WRuCoPt (Pmmm); MS-B86bl (remark: doubtful: it includes the strain energy of another functional's geometry); energy of formation -0.1 eV per atom
LaPt2PdSi2 (P-3m1); OFR2 (remark: doubtful: it includes the strain energy of another functional's geometry); energy of formation -1.0 eV per atom
SrCuBiSe3 (P2_1/m); GGA-PBEsol; energy of formation -0.9 eV per atom
YGe3 (Pm-3m); TM; energy of formation -0.5 eV per atom
SnSi6C (P-42m); GGA-PBEsol; energy of formation 0.3 eV per atom
TiAu4Al3 (P4/mmm); N12; energy of formation -0.3 eV per atom
Cu2Al7 (P-31m); HSE (remark: doubtful: it includes the strain energy of another functional's geometry); energy of formation 0.0 eV per atom
YCuP2 (I-4m2); r²SCAN; energy of formation -0.9 eV per atom
ZrTi5O2 (Imm2); HSE (remark: doubtful: the cells may differ in a second way, such as a distortion that only some of them made, so their differences needn't come from the stated change); energy of formation -1.5 eV per atom
TiNb2GaC3 (R3m); MACE-MPA-0 (machine-learned potential); energy of formation -0.1 eV per atom
TiIn3 (I4/mmm); revTPSS; energy of formation -0.1 eV per atom
Zr4Ta4ZnAu3 (I4mm); MACE-MPA-0 (machine-learned potential); energy of formation -0.3 eV per atom
Ni5PtCo2 (I4/mmm); r²SCAN; energy of formation 0.0 eV per atom
Ti2AgPdGa2 (P-6m2); HSE (remark: doubtful: it includes the strain energy of another functional's geometry); energy of formation -0.4 eV per atom
lead(II) selenide (I4/mmm); r²SCAN (remark: doubtful: it includes the strain energy of another functional's geometry); energy of formation -0.7 eV per atom [experiment: PbSe (Fm-3m): formation enthalpy = -102.9 kJ/mol (298 K)]
ScAl4P3Se3 (Pmm2); MACE-MPA-0 (machine-learned potential); energy of formation -0.8 eV per atom
Pb2SnI6 (R-3m); rev-vdW-DF2; energy of formation -0.9 eV per atom
CdHgZn2Te4 (I-4); PET-OMat-S (machine-learned potential); energy of formation -0.4 eV per atom
Ag2TeF6 (R-3); HSE06+D3(BJ); energy of formation -1.5 eV per atom
Sr4Po3S (Pm-3m); r²SCAN; energy of formation -1.9 eV per atom
2-manganese tetraphosphide; r²SCAN; energy of formation -0.4 eV per atom
In5GaN6 (P2/m); LAK (remark: doubtful: it includes the strain energy of another functional's geometry); energy of formation 0.1 eV per atom
Si2MoWO10 (P-1); LDA (remark: doubtful: it includes the strain energy of another functional's geometry); energy of formation -2.6 eV per atom
Nb4Mo3Pt (Pmmm); LDA (remark: doubtful: it includes the strain energy of another functional's geometry); energy of formation -0.2 eV per atom